According to PET-OMAD-S (machine-learned potential), the (100) surface of Ti2W2CN (I-4m2) (6.3 Å film) has a γ_surf of 2.27 J/m^2.